compound	system	method	remark	result
hydrogenated amorphous silicon carbon nitride (SiCN:H) with 39 at.% H (model composition Si₃₆N₂₂C₂₈H₅₄)	reaction Si-C + HF → Si-F + H-C of one molecule with one Si-C bond, at one 1.92 Å bond picked for a low transition state, with the attacked Si bonded to 2 N and 2 C, and the leaving C to 1 H and 3 Si at angles of 93°, 102° and 146° to the bond, at the transition state	r2SCAN+rVV10	the glass is a bond-switching model	attacked-Si Bader charge 2.89 e; Bader charge q(C) of the leaving atom -2.00 e; QTAIM charge of the molecule's F atom -0.78 e; net atomic charge of the transferred H from Bader analysis 0.50 e
Si-O scission by HO₂⁻(aq) (no O-O scission in the anion, SiO₂ modeled as the cluster SiF₃-OSiH₃)	3 further explicit waters, etchant at 1 mol/L, associative path	PBE0-D3(BJ)/SMD//B3LYP-D4	this method missed its lab check; in ωB97M-V/SMD it lies below a neighboring minimum, so is no barrier from that side	relative Gibbs energy of transition state 5 (Si–O scission, 25 °C, separated reactants = 0) -17.6 kJ mol⁻¹
Al substituting for W at the tetragonal WSi₂(110)/Ti-terminated TiN(111) coincidence interface	one solute atom per 0.71 nm², matched at 4:9 surface cells, rotated by 0.2°, TiN strained by 1.2% and 0.4%	RPBE	the same calculation in r2SCAN missed its lab check; an idealized interface, with no sites tried inside the TiN; the conductor would break within itself first	free-surface minus interface segregation energy per solute atom (Rice-Wang, negative = embrittling), with the solute on the TiN fracture surface 0.01 eV
H-terminated Ge(111)	reaction GeH3(g) + H* → GeH4(g) (abstraction by a radical) at a surface Ge atom, 1.25 nm² cell	rev-vdW-DF2//r2SCAN+rVV10	not checked against measurements	reactant adsorption energy (negative if bound) -0.16 eV; E(separated products) − E(separated reactants) -0.68 eV; reaction energy to the adsorbed product state, referenced to the separated reactants, before desorption -0.81 eV; energy needed to release the adsorbed product into the gas phase 0.14 eV